Computed values

Ga2Sn2Bi (I4/mmm), (101) surface, 7.5 Å film
functional: LDA
E$_{vac}$ − E$_{F}$: 4.17 eV

WNi$_{3}$Zn$_{2}$ (P4/mmm, No. 123), (101) surface, film thickness 5.1 Å
functional: PBEsol
E$_{vac}$ − E$_{F}$: 4.45 eV

W4Ir5Zn (P4/mmm), (110) surface, 7.8 Å film
functional: PBEsol
E$_{vac}$ − E$_{F}$: 4.97 eV

Y2Ge3 (Immm), (001) surface, 8.3 Å film
functional: optB88-vdW
E$_{vac}$ − E$_{F}$: 1.68 eV

TiPt2Al, (110) film, about 8 Å thick
functional: HSE06
E$_{vac}$ − E$_{F}$: 4.65 eV

Pd$_{8}$InSn$_{2}$ (Immm, No. 71), (001) surface, film thickness 18.2 Å
functional: r²SCAN
E$_{vac}$ − E$_{F}$: 4.74 eV

FePd$_{5}$, (010) thin film, roughly 11 angstroms thick
functional: WC
E$_{vac}$ − E$_{F}$: 4.92 eV

Pb$_{6}$Se$_{5}$ (C2/m, No. 12), (010) surface, film thickness 19.0 Å
functional: r²SCAN
E$_{vac}$ − E$_{F}$: 4.16 eV

Mg$_{2}$CuNiGe$_{2}$, (010) thin film, approximately 12 Å in thickness, {001}-oriented with respect to the parent tetragonal axes
functional: mBEEF
E$_{vac}$ − E$_{F}$: 3.78 eV

Sc$_{3}$As$_{2}$S (Immm, No. 71), (010) surface, film thickness 8.0 Å
functional: HSE03
E$_{vac}$ − E$_{F}$: 3.33 eV

Rh2In3 (P-3m1), (0001) surface, 21.9 Å film
functional: r2SCAN+SOC
E$_{vac}$ − E$_{F}$: 4.34 eV

HfPdCu (I4mm, No. 107), (110) surface, film thickness 7.1 Å
functional: HISS
E$_{vac}$ − E$_{F}$: 4.33 eV

Ti$_{3}$Ru$_{2}$Cu (P4/mmm, No. 123), (110) surface, film thickness 8.6 Å
functional: HSE06
E$_{vac}$ − E$_{F}$: 4.52 eV

CoNi (Pnma, No. 62), (001) surface, film thickness 9.9 Å
functional: AM05
E$_{vac}$ − E$_{F}$: 4.06 eV

BaCuSn (C2/m, No. 12), (110) surface, film thickness 8.3 Å
functional: LDA
E$_{vac}$ − E$_{F}$: 3.76 eV

Heusler GdAu$_{2}$In, (110) surface, film thickness 4.9 Å
functional: r²SCAN
E$_{vac}$ − E$_{F}$: 3.83 eV

GaVCGe, sheet
functional: r²SCAN
remark: doubtful
E$_{vac}$ − E$_{F}$: 4.12 eV

V$_{3}$Rh$_{7}$, (100) thin film, film thickness ~13 Å, {110}-oriented with respect to the parent cubic axes, Au in place of the outermost Rh
functional: BEEF-vdW
E$_{vac}$ − E$_{F}$: 4.49 eV

YCoGe$_{2}$ (Cmcm, No. 63), (100) surface, film thickness 10.2 Å
functional: PBEsol
E$_{vac}$ − E$_{F}$: 4.18 eV

TiTaAl$_{4}$ (Cmcm, No. 63), (010) surface, film thickness 18.2 Å
functional: r2SCAN+SOC
E$_{vac}$ − E$_{F}$: 4.15 eV

Ti$_{5}$Mn$_{4}$Co (P4/mmm, No. 123), (110) surface, film thickness 4.2 Å
functional: r²SCAN
remark: doubtful
E$_{vac}$ − E$_{F}$: 4.21 eV

ZnIn$_{2}$Se$_{4}$ (P3m1, No. 156), freestanding sheet, 2 layers thick
functional: rVV10
remark: doubtful: the k-mesh, or the interpolation on it, may be too coarse
E$_{vac}$ − E$_{F}$: 6.57 eV

MgScHfFe (P4mm, No. 99), (110) surface, film thickness 6.5 Å
functional: mTASK
E$_{vac}$ − E$_{F}$: 3.38 eV

Sc$_{3}$Ta$_{2}$NbC$_{6}$, (010) thin film, thickness ≈ 14 Å, indexed as {11-20} in the underlying hexagonal cell
functional: PBEsol
E$_{vac}$ − E$_{F}$: 3.85 eV